DFT results

| crystal | space group | system | method | remark | formation energy [eV] |
|---|---|---|---|---|---|
| monoclinic ZrCl2I2 | P2/c, monoclinic | neutral Cu in an interstitial position, 30-atom host supercell, chemical potentials taken from the elemental phases | N12 | doubtful: it includes the strain energy of another functional's geometry | 0.98 |
| rhombohedral Al4HfZr2C6 | R-3m, rhombohedral | neutral Al antisite on the Hf site, 52-atom host supercell, chemical potentials taken from the elemental phases | DFT (PBEsol) | - | 4.15 |
| tetragonal Y5InSe4 | I4/m, tetragonal | neutral missing Y atom (next to 1 In and 5 Se), 30-atom host supercell, chemical potentials taken from the elemental phases | hybrid DFT (HSE06) | doubtful: it includes the strain energy of another functional's geometry | 1.84 |
| tetragonal LiBaOH | P4/nmm, tetragonal | neutral missing H atom, 32-atom host supercell, chemical potentials taken from the elemental phases | hybrid DFT (HSE06) | doubtful: it includes the strain energy of another functional's geometry | 1.27 |
| monoclinic In3Ga3Al2N8 | Pm, monoclinic | neutral In antisite on the Ga site (site 3 of 3), 32-atom host supercell, chemical potentials taken from the elemental phases | PET-OMat-S (machine-learned potential) | - | 1.15 |
| Ba2GaAl | R3m | neutral Al vacancy, 28-atom cell, from the pure elements | hybrid DFT (HSE06) | doubtful: it includes the strain energy of another functional's geometry | 1.70 |
| triclinic Ga3AlN2P2 | P1, triclinic | neutral missing Al atom (4-fold site), 32-atom host supercell, chemical potentials taken from the elemental phases | hybrid DFT (HSE06) | - | 2.59 |
| RbK3Au2Sb2 | Pm | neutral Au vacancy, 32-atom cell, from the pure elements | DFT (r2SCAN) | doubtful: it includes the strain energy of another functional's geometry | 1.28 |
| ScPd5S | P4/mmm | neutral S vacancy, 28-atom cell, from the pure elements | r2SCAN+rVV10+SOC | - | 1.58 |
| Hf4AlC2Se | P-6m2 | neutral Al vacancy, 32-atom cell, from the pure elements | DFT (PBEsol) | - | 2.95 |
| trigonal RbNaHgF6 | P312, trigonal | neutral Rb interstitial, 27-atom host supercell, chemical potentials taken from the elemental phases | MS1 | doubtful: it includes the strain energy of another functional's geometry | -5.26 |
| Hf5ZrN5 | C2/m | neutral N vacancy (site 1 of 3), 33-atom cell, from the pure elements | vdW-DF2 | doubtful: it includes the strain energy of another functional's geometry | 3.76 |